[LDA] layered hexagonal (held flat) Al0.83Sc0.17N with compensating vacancies on 2.08% of the cation sites and compensating vacancies on 2.08% of the N sites, 0 GPa, Al39Sc8N47 quasirandom supercell, single configuration: a-axis lattice parameter = 3.336 Å, c-axis length = 4.194 Å